PBEsol gives Si: silicon with 1 C and 1 Si added, in charge state +2, structure a906b6 an E − E_start of -0.37 eV.